Simulation summary

WC run on HfZrO4 (space group Pc) (remark: doubtful: it includes the strain energy of another functional's geometry) finished: mixing energy relative to HfO₂ and ZrO₂ in the P21/c structure = 0.237 meV/atom